Simulation summary

La2Co2Te (P63/mmc) by r²SCAN => shear modulus 30 GPa, Young's modulus 77 GPa